DFT results

[r2SCAN+rVV10] monoclinic intermetallic La₃Ni₄Ga₇ (space group C2/m, #12), (101̄) face, no spin: work function = 4.10 eV
[r2SCAN+rVV10] triclinic zinc bismuth antimonide Zn₃Bi₄Sb₂ (space group P1̄, #2), (211̄) face: work function = 3.74 eV
[r²SCAN] rhombohedral intermetallic PrMg₂Ni₇Al₂ (space group R3̄m, #166), (101̄4) face, no spin: work function = 3.90 eV
[r²SCAN] monoclinic intermetallic Ti₅Al₂ (space group C2/m, #12), (010) face: work function = 3.72 eV
[r²SCAN] orthorhombic vanadium manganese boride VMnB₃ (space group Cmcm, #63), (101) face: work function = 4.71 eV
[r²SCAN] orthorhombic hafnium oxide Hf₄O (space group Cmce, #64), (131) face: work function = 3.59 eV
[r²SCAN] monoclinic palladium gallium telluride Pd₈Ga₂Te (space group C2/m, #12), (201̄) face: work function = 4.67 eV
[r2SCAN+rVV10] Bi2AsTe (space group R-3m), (0001) surface: work function = 4.54 eV
[RPBE] monoclinic intermetallic TlBi (space group P2₁/m, #11), (001) face: work function = 3.46 eV
[r2SCAN+rVV10] antiperovskite Sc3InC (space group Pm-3m), (110) surface: work function = 2.52 eV
[r²SCAN] Zr2Se (space group Pnma), (102) surface: work function = 3.38 eV
[r²SCAN] hexagonal intermetallic LaCuSn (space group P6₃/mmc, #194), (101̄3) face: work function = 3.08 eV
[r²SCAN] tetragonal intermetallic Mg₄CuIn₃ (space group P4/mmm, #123), (104) face: work function = 3.86 eV
[r²SCAN] La6CoPb2 (space group Fm-3m), (111) surface, no spin: work function = 2.68 eV
[r²SCAN] Ti2WIn (space group Fm-3m), (110) surface: work function = 4.58 eV
[r²SCAN] tetragonal intermetallic Zr₆ZnGa (space group P4/mmm, #123), (113) face: work function = 3.80 eV